Task: estimate the r2SCAN + SOC result for Ag1 Cu4 Zr1 (F-43m) (r²SCAN geometry).
Answer: ρ₀λ product (constant mean free path approximation) 11.6 ×10⁻¹⁶ Ω m²

Q: What does HSE06 give for As1 Nb1 Ni1 (Pnma) (r²SCAN geometry, b < a < c setting)?
A: The product of bulk resistivity and electron mean free path for current along a, with constant mean free path is 52.8 ×10⁻¹⁶ Ω m², the b-axis ρ₀λ figure of merit in the constant-mean-free-path approximation is 55.5 ×10⁻¹⁶ Ω m², the resistivity–mean free path product for transport along c, constant-λ approximation is 51.7 ×10⁻¹⁶ Ω m² and the resistivity scaling figure of merit ρλ (constant-λ approximation, from orientation-averaged σ) is 53.3 ×10⁻¹⁶ Ω m².